Calculated properties

crystal; space group; system; method; remark; enthalpy of formation [eV per atom]
Nb₂Cr₃Ru; #166; -; HSE06; doubtful: it includes the strain energy of another functional's geometry; 0.5
Ni₃Cu₂; #166; -; MACE-MPA-0 (machine-learned potential); -; 0.0
Pb₂SnNb₃O₉; #65; -; MACE-MPA-0 (machine-learned potential); -; -2.0
Nb₃Cr; #12; -; PBEsol; -; 0.1
Ba₆GaBiSb; #174; -; PBEsol; -; -0.7
AgInTeSe; #7; P1 order with 50% unlike pairs; PBEsol; -; -0.3
ScWN₃; #12; -; MS-PBEl; doubtful: it includes the strain energy of another functional's geometry; -0.8
SrCaS₄; #125; -; HSE06; -; -1.5
GaAl4PAs4; Imm2; -; r2SCAN-L; -; -0.6
PtCo₃B₂; #42; -; r²SCAN; -; -0.1
YbRuSe3; Pnma; -; r2SCAN+rVV10; doubtful: it includes the strain energy of another functional's geometry; -1.0
Ag2HgSnS2Se2; Cm; -; r²SCAN; -; -0.3